Simulation summary

Ga6P3Sb2As in Cm, #8 by HSEsol -> reciprocal of the direction-averaged inverse hole effective mass 0.198 m0, formation energy referenced to the Cm phases of Ga2PAs and Ga2PSb 3.061 meV/atom
L12 CrPt3 in Pm-3m by WC (remark: doubtful) -> avg. Fermi velocity vF 2.901 10⁵ m/s
MgTiNi4 in F-43m, #216 by PBEsol -> room-temperature resistivity 33.2 μΩ·cm
In6GaSb7 in R3m, #160 by BEEF-vdW -> average DOS within approximately ±0.4 eV of the Fermi level 0.074 states/eV per atom
beta-strontium cyanamide, at 8 GPa by rev-vdW-DF2 -> average electron effective mass 0.57 m0
ordered Mg0.75Zn0.25O in P-6m2, #187, +1.5% biaxial strain in the (0001) plane by HSE06 -> theoretical band gap 3.89 eV
Hf2Si in I4/mcm, -1% uniaxial strain along [110] by PET-MAD-S 1.6 (machine-learned potential) (remark: without LO-TO splitting) -> top zone-centre optical mode 324 cm⁻¹
Mg2HfS3O in Cm by PBEsol -> shear sound speed (polycrystalline) 2.329 km s⁻¹, Debye temperature derived from elastic moduli 279.0 K
CaBiO2Cl in Cmcm, on the lattice of PbBiO2Cl by HSEsol -> theoretical direct gap Eg,dir 4.611 eV
Mg3Pt2Cu in Cmmm, #65 by r2SCAN (remark: without LO-TO splitting) -> top zone-centre optical mode 326 cm⁻¹
TiMoS2Se2 in P-6m2 by PBEsol (remark: doubtful: it includes the strain energy of another functional's geometry) -> formation energy from the elements -0.96 eV/atom
ordered Hf1.5Ti0.5BiP in P3m1, #156 by HSE06 -> average DOS within approximately ±0.2 eV of the Fermi level 0.226 states/eV per atom
dimanganese antimonide in P4/nmm, #129 by WC (remark: not the ground state) -> total magnetic moment per atom 1.58 Bohr magnetons per atom; vs observed: saturation moment per atom = 0.624 μB (Cu2Sb (C38) type, extrapolated to 0 K, magnetization)
HgCd5Se2Te4 in P3m1, #156 by TM (remark: doubtful: the gap is so narrow that the bands may be inverted) -> reciprocal of the direction-averaged inverse hole effective mass 0.137 m0
cesium hexafluoroosmate(V) in R-3m, #166 by MACE-MPA-0+D3(BJ) (machine-learned potential) -> c44 3.83 GPa, Voigt-Reuss-Hill Poisson ratio ν_VRH 0.260, vL (polycrystal) 2.223 km s⁻¹, shear sound speed (polycrystalline) 1.266 km s⁻¹, Debye temperature derived from elastic moduli 154.9 K
K4GaBr5 in I4 by PET-MAD-S 1.6 (machine-learned potential) -> lowest ω_opt(Γ) (< 0 if imaginary) 33.27 cm⁻¹